First-principles data

Compound	Case	Method	Remark	Result
low-density non-crystalline InGaZnO4 (mass density 4.75 g/cm³)	O atom (bonded to 1 In and 2 Zn; 3.99 Å from the defect) at interstitial H (charge -1; as H on metal; nearest metals Ga at 1.6 Å, Ga at 3.3 Å, Zn at 3.5 Å, Zn at 3.5 Å and Ga at 3.6 Å)	DFT-r2SCAN	not checked against measurements; a learned potential made the glass; usually not the lowest form at this charge; includes a lasting rearrangement of the glass; without the cell's charged background, about 0.2 eV higher per unit of positive charge; with the core hole its sign may differ	initial-state O 1s binding energy relative to the average for oxygen in the defect-free film -0.56 eV; defect-induced initial-state shift in the O 1s binding energy of the same atom 0.03 eV
amorphous InGaZnO_x (In/Ga/Zn molar ratio 4/2/3)	O atom (bonded to 2 In and 1 Ga; to 2 In and 2 Ga without the defect; 2.04 Å from the defect) at an O vacancy (charge +2; the missing O was bonded to 2 In, 1 Ga and 1 Zn; nearest metals Zn at 2.0 Å, In at 2.3 Å, In at 2.4 Å, Ga at 2.5 Å and Ga at 2.7 Å)	DFT-r2SCAN	not checked against measurements; a learned potential made the glass; without the cell's charged background, about 0.2 eV higher per unit of positive charge; with the core hole its sign may differ	initial-state O 1s binding energy relative to the average for oxygen in the defect-free film 0.13 eV; defect-induced initial-state shift in the O 1s binding energy of the same atom 0.23 eV
amorphous Ga-Zn-O with Ga:Zn = 1:5	O vacancy (charge +2)	DFT-r2SCAN	not checked against measurements; a learned potential made the glass; without the cell's charged background, about 0.2 eV higher per unit of positive charge; with the core hole its sign may differ; some sites include a lasting rearrangement of the glass	initial-state O 1s ⟨EB(with defect) − EB(without defect)⟩ over the same O atoms within 4 Å of the defect (average of 8 sites) 0.28 eV; initial-state O 1s BE shift (avg. over O within 4 Å of the defect vs. same atoms without it, min. of 8 sites) 0.06 eV; initial-state ΔEB(O 1s) (mean for the defect's O neighbors within 4 Å, referenced to the same atoms in the defect-free cell, highest of 8 sites) 0.39 eV
amorphous InGaZnO_x (In/Ga/Zn molar ratio 10/1/1)	O atom (bonded to 3 In and 1 Ga; 3.67 Å from the defect) at interstitial H (charge -1; as a hydroxyl; nearest metals Ga at 2.4 Å, In at 2.4 Å, Zn at 2.6 Å, In at 2.8 Å and In at 3.1 Å)	DFT-r2SCAN	not checked against measurements; a learned potential made the glass; metals trap two of the electrons, and in HSE06 such forms are almost never as stable as charge +1; includes a lasting rearrangement of the glass; without the cell's charged background, about 0.2 eV higher per unit of positive charge; with the core hole its sign may differ	initial-state O 1s binding energy relative to the average for oxygen in the defect-free film 0.28 eV; defect-induced initial-state shift in the O 1s binding energy of the same atom -0.15 eV
amorphous In-Zn-O with In:Zn = 5:1	O atom (bonded to 4 In; 3.48 Å from the defect) at interstitial H (charge -1; as a hydroxyl; nearest metals In at 2.5 Å, In at 2.6 Å, In at 2.6 Å, In at 2.7 Å and In at 3.0 Å)	DFT-r2SCAN	not checked against measurements; a learned potential made the glass; it may ionize in a larger cell; metals trap two of the electrons, and in HSE06 such forms are almost never as stable as charge +1; includes a lasting rearrangement of the glass; without the cell's charged background, about 0.2 eV higher per unit of positive charge; with the core hole its sign may differ	initial-state O 1s binding energy relative to the average for oxygen in the defect-free film 0.09 eV; defect-induced initial-state shift in the O 1s binding energy of the same atom 0.04 eV
amorphous InGaZnO_x (In/Ga/Zn molar ratio 1/1/2)	O atom (bonded to 1 Ga and 3 Zn; 3.43 Å from the defect) at an O vacancy (charge 0; the missing O was bonded to 1 In, 1 Ga and 2 Zn; nearest metals Ga at 1.7 Å, Zn at 1.7 Å, In at 1.8 Å, Zn at 2.3 Å and In at 3.4 Å)	DFT-r2SCAN	not checked against measurements; a learned potential made the glass; with the core hole its sign may differ	initial-state O 1s binding energy relative to the average for oxygen in the defect-free film 0.05 eV; defect-induced initial-state shift in the O 1s binding energy of the same atom -0.13 eV